orthorhombic Pt$_2$NiZr (Cmcm, orthorhombic)
functional: r²SCAN
density: 14.71 g/cm³
energy above competing phases: 11 meV/atom
cohesive energy: 6.35 eV/atom
states at Fermi level: 0.25 per eV per atom

orthorhombic RhPS (Pmn2$_1$, orthorhombic)
functional: r²SCAN
density: 5.91 g/cm³
cohesive energy: 4.75 eV/atom
measured: RhPS (pyrite type): density = 6.14 g/cm³ (298 K, X-ray density)

Zr2ReIn (P4/mmm)
functional: r²SCAN
density: 10.04 g/cm³
energy above competing phases: 3 meV/atom
states at Fermi level: 0.26 per eV per atom

tetragonal Al$_2$AgAsSe$_2$ (I$\bar{4}$m2, tetragonal)
functional: r2SCAN+rVV10
density: 4.59 g/cm³
energy above competing phases: 34 meV/atom
cohesive energy: 3.84 eV/atom

CuW3O9 (P4/mmm)
functional: r²SCAN
density: 7.30 g/cm³
energy above competing phases: 217 meV/atom
cohesive energy: 6.02 eV/atom
states at Fermi level: 0.23 per eV per atom

tetragonal In$_4$MgCa (P4/mmm, tetragonal)
functional: r²SCAN
density: 5.85 g/cm³
energy above competing phases: 30 meV/atom
cohesive energy: 2.55 eV/atom
states at Fermi level: 0.37 per eV per atom

monazite-type lanthanum arsenate
functional: r²SCAN
density: 5.53 g/cm³
energy above competing phases: -186 meV/atom
cohesive energy: 5.64 eV/atom

trigonal Li$_2$Ge$_3$SiTe$_5$ (P3m1, trigonal)
functional: r2SCAN+rVV10
density: 5.45 g/cm³
cohesive energy: 3.20 eV/atom

rock-salt titanium carbide
functional: r2SCAN+rVV10
density: 4.93 g/cm³
energy above competing phases: -53 meV/atom
cohesive energy: 7.33 eV/atom
states at Fermi level: 0.12 per eV per atom
measured: density = 4.9 g/cm³ (cubic), cohesive energy = 7.15 eV per atom (NaCl type)

Tm3Ga2Ge3 (Cmcm)
functional: r²SCAN
density: 9.02 g/cm³
energy above competing phases: -11 meV/atom
states at Fermi level: 0.24 per eV per atom

tetragonal Bi$_2$PbNa (P4/mmm, tetragonal)
functional: r2SCAN+rVV10
density: 9.14 g/cm³
energy above competing phases: 23 meV/atom
cohesive energy: 2.50 eV/atom
states at Fermi level: 0.40 per eV per atom

RbScSe2 (R-3m)
functional: r²SCAN
density: 4.34 g/cm³
energy above competing phases: -48 meV/atom
cohesive energy: 4.31 eV/atom

orthorhombic CuLuPbS$_3$ (Cmcm, orthorhombic)
functional: r2SCAN+rVV10
density: 7.28 g/cm³
energy above competing phases: -20 meV/atom
cohesive energy: 4.80 eV/atom
measured: CuLuPbS3 (phase not stated): density = 7.124 g/cm³ (orthorhombic, calculated from X-ray cell)

tetragonal Cu$_2$NaS$_2$ (I4/mmm, tetragonal)
functional: r²SCAN
density: 4.09 g/cm³
energy above competing phases: 51 meV/atom
cohesive energy: 3.55 eV/atom
states at Fermi level: 0.60 per eV per atom

Mg5Rh8As3 (Pm-3m)
functional: r²SCAN
density: 8.54 g/cm³
energy above competing phases: 93 meV/atom
cohesive energy: 4.31 eV/atom
states at Fermi level: 0.70 per eV per atom

tetragonal ZnMn$_2$H (I$\bar{4}$m2, tetragonal)
functional: r²SCAN
density: 6.43 g/cm³
energy above competing phases: 1 meV/atom
cohesive energy: 2.65 eV/atom
states at Fermi level: 0.31 per eV per atom

Fe4Al (R-3m)
functional: r²SCAN
density: 6.94 g/cm³
energy above competing phases: 1 meV/atom
cohesive energy: 4.61 eV/atom
states at Fermi level: 0.60 per eV per atom

rhombohedral BiTlNa$_2$Se$_4$ (R$\bar{3}$m, rhombohedral)
functional: r²SCAN
density: 6.15 g/cm³
energy above competing phases: 15 meV/atom
cohesive energy: 2.84 eV/atom

orthorhombic SeIBr$_2$ (Imm2, orthorhombic)
functional: r2SCAN+rVV10
density: 4.59 g/cm³
energy above competing phases: 102 meV/atom
cohesive energy: 1.78 eV/atom
states at Fermi level: 0.14 per eV per atom

Ba2Be3N3Cl (P321)
functional: r2SCAN+rVV10
density: 3.65 g/cm³
energy above competing phases: 275 meV/atom
cohesive energy: 4.76 eV/atom

tetragonal Tl$_2$Mg$_2$Ba (I4/mmm, tetragonal)
functional: r²SCAN
density: 6.54 g/cm³
energy above competing phases: -24 meV/atom
cohesive energy: 2.28 eV/atom
states at Fermi level: 0.45 per eV per atom

monoclinic LiSi$_5$BO$_{12}$ (P2$_1$, monoclinic)
functional: r2SCAN+rVV10
density: 2.16 g/cm³
energy above competing phases: 60 meV/atom
cohesive energy: 6.39 eV/atom

orthorhombic Sn$_2$CsBr$_5$ (Ima2, orthorhombic)
functional: r2SCAN+rVV10
density: 4.71 g/cm³
energy above competing phases: -21 meV/atom
cohesive energy: 3.07 eV/atom

hexagonal MoW$_3$Te$_8$ (P$\bar{6}$m2, hexagonal)
functional: r2SCAN+D4
density: 8.91 g/cm³
energy above competing phases: 23 meV/atom

orthorhombic ReCaB$_4$ (Cmmm, orthorhombic)
functional: r²SCAN
density: 7.23 g/cm³
cohesive energy: 6.17 eV/atom
states at Fermi level: 0.115 per eV per atom

PdHfTe2 (P3m1)
functional: r2SCAN+rVV10
density: 8.08 g/cm³
energy above competing phases: 29 meV/atom
cohesive energy: 4.85 eV/atom

trigonal CrLiS$_2$ (P$\bar{3}$m1, trigonal)
functional: r2SCAN+rVV10
density: 3.30 g/cm³
energy above competing phases: -81 meV/atom
cohesive energy: 4.19 eV/atom
measured: density = 3.26 g/cm³ (ordered NiAs type, X-ray density, X-ray diffraction)

Sb2I3Cl3 (R3)
functional: r2SCAN+D4
density: 3.78 g/cm³

rhombohedral NiLi$_6$Si$_2$ (R$\bar{3}$m, rhombohedral)
functional: r²SCAN
density: 1.84 g/cm³
cohesive energy: 2.80 eV/atom
states at Fermi level: 0.273 per eV per atom

TaWN2 (P-6m2)
functional: r²SCAN
density: 15.58 g/cm³
energy above competing phases: 209 meV/atom
cohesive energy: 7.10 eV/atom
states at Fermi level: 0.41 per eV per atom

hexagonal AgBaSb (P6$_3$/mmc, hexagonal)
functional: r²SCAN
density: 6.38 g/cm³
energy above competing phases: -111 meV/atom
cohesive energy: 3.42 eV/atom

orthorhombic sodium trichloride (Pnma, orthorhombic)
functional: r2SCAN+rVV10
density: 2.07 g/cm³
cohesive energy: 2.40 eV/atom